Computed values

Calculations on MgHgZn2Te4 (No. 38) (+2% biaxial strain parallel to (010)) with MN12-SX yield a theoretical band gap of 1.15 eV.
With mBEEF, we obtain for Hf6TiMnPd4 (No. 107) ([110], [001] shear strain component = +4.5%) (remark: not the ground state; doubtful) a net magnetic moment of 0.17 μB per atom.
Calculations on Mg3CdBeSeTe4 (Cm) with DFT (PBEsol) yield a volume of 29.5 Å³ per atom.
With rev-vdW-DF2, we obtain for N (P63/mmc) a median energy of the optical transitions of 10.99 eV.